Q: What does harmonic transition-state theory on optB88-vdW//rev-vdW-DF2 give for the reaction Rh(C2H4)2(Cp)* → Rh(cyclo[CCHCHCHCH])(C2H4)2* + H* on Rh(211) (remark: the same calculation in rev-vdW-DF2 missed its lab check on barriers; an adsorbate's ring lies on the surface, and has nearly left its metal; the barrier may be far too high, as the path may not begin at the reactant's lowest pose; only an estimate, as no saddle converged)?
A: The log10 of the forward rate constant in s⁻¹ at 200 °C is 9.6, the log10 of the forward rate constant in s⁻¹ at 300 °C is 10.3, the log10 of the forward rate constant in s⁻¹ at 400 °C is 10.9 and the log10 of the reverse reaction rate per site in s⁻¹ at unit coverages and 300 °C is -2.5.

Task: estimate the HSE06 on r2SCAN geometries result for a Ga atom (neighbours O at 1.80, 1.83, 1.88 and 1.93 Å; nearest metal Zn at 2.85 Å; 6.35 Å from the defect) at an O vacancy holding one H (charge 0; as H on metal; the missing O was bonded to 1 Ga and 3 Zn; nearest metals Ga at 1.7 Å, Zn at 2.0 Å, Zn at 2.8 Å, Zn at 3.1 Å and Ga at 3.5 Å) in Ga-Zn-O in the amorphous phase (Ga:Zn at. ratio 1:2) (remark: not checked against measurements; a learned potential made the glass; the structure isn't a minimum in HSE06; it may ionize in a larger cell; this method's Ga and In couplings were 30 to 70% too small in two measured radicals; the isotropic part lacks core polarization; this form is never the stable one in HSE06).
Answer: a$_{iso}$ for ⁶⁹Ga 69.9 MHz, ⁶⁹Ga principal hyperfine coupling (smallest in magnitude) 68.5 MHz, intermediate-magnitude principal value of the ⁶⁹Ga hyperfine tensor 70.0 MHz and ⁶⁹Ga hyperfine principal value (largest in magnitude) 71.3 MHz

Task: estimate the DFT-HSE06 result for V_O near the interface of orthorhombic HfO$_2$ with its (100) face on amorphous Al$_2$O$_3$ (0.8 Å from interface 1 on the o-HfO$_2$ side, site with 1 Al and 2 Hf neighbours) (remark: one site in one model).
Answer: total spin magnetization in charge state +2 0.00 Bohr magnetons and shortest distance between neighboring atoms across the vacancy, Al-Hf, charge state +2 3.23 Å

Task: estimate the HSE06 on r2SCAN+rVV10 geometries result for tetragonal (P42/nmc) HfO2 with Be on 3.12% of the cation sites and compensating vacancies on 1.56% of the O sites (clamped to the polar phase's (111) plane at -2% biaxial strain, in its own lowest orientation, one quasi-random Hf31BeO63 cell) (remark: the same calculation in r2SCAN+rVV10 missed its lab check; the tetragonal cell is distorted, and is tetragonal only on average).
Answer: energy difference from the polar Pca2_1 film, E − E$_{film}$(Pca2_1) -11.5 meV per formula unit

Task: estimate the DFT-r2SCAN result for an O atom (bonded to 1 In and 3 Zn; 3.34 Å from the defect) at an O vacancy with one H 3.4 Å away (charge -1; as H on metal; the missing O was bonded to 1 Ga and 2 Zn; the metals nearest to the vacant site are Zn at 1.6 Å, Zn at 1.7 Å, Zn at 2.1 Å, Zn at 2.2 Å and Zn at 3.3 Å) in amorphous In-Ga-Zn oxide (In:Ga:Zn = 1:1:4) (remark: such values missed their lab check; a learned potential made the glass; it may ionize in a larger cell; metals trap two of the electrons, and in HSE06 such forms are almost never as stable as charge +1; includes a lasting rearrangement of the glass).
Answer: C_Q(¹⁷O) 2.43 MHz and electric-field-gradient (EFG) asymmetry η 0.29

Q: What does DFT-r2SCAN give for He$_\text{i}$ migration in TiAl$_3$ (space group No. 139) (highest-energy transition state of (001) in-plane migration, He neighboring 3 Al)?
A: The energy ħω of the lower of the two He modes transverse to the diffusion path (frozen lattice) is 56 meV and the higher vibrational energy ħω of He perpendicular to the migration path (host atoms fixed) is 66 meV.

Q: What does r2SCAN+rVV10 give for a free-standing (101) film of 6 cation layers cut from tetragonal (P42/nmc) ZrO2 (indexed on a 3.6 × 3.6 × 5.2 Å cell, bare, doped with 2 Sc for Zr and 1 O vacancy per 45 Å² cell, dopants in the second cation layer) (remark: not checked against measurements; the doped film is only metastable)?
A: The mean change on doping in the bond vectors of cation layer 1, counted from the face near the dopants is 0.52 Å, the mean change on doping in the bond vectors of cation layer 2, counted from the face near the dopants is 0.30 Å, the mean change on doping in the bond vectors of cation layer 3, counted from the face near the dopants is 0.09 Å, the mean change on doping in the bond vectors of cation layer 4, counted from the face near the dopants is 0.02 Å, the mean change on doping in the bond vectors of cation layer 5, counted from the face near the dopants is 0.01 Å and the mean change on doping in the bond vectors of cation layer 6, counted from the face near the dopants is 0.03 Å.

Q: What does DFT-r2SCAN give for an O atom (bonded to 4 In; 3.25 Å from the defect) at interstitial H (charge -1; as H on metal; nearest metals In at 1.8 Å, In at 2.0 Å, Zn at 2.9 Å, Zn at 3.1 Å and In at 3.4 Å) in In-Zn-O in the amorphous phase (In:Zn at. ratio 2:1) (remark: such values missed their lab check; a learned potential made the glass; usually not the lowest form at this charge; the sign means little, as η is near 1)?
A: The C_Q(¹⁷O) is -2.29 MHz and the electric-field-gradient (EFG) asymmetry η is 0.96.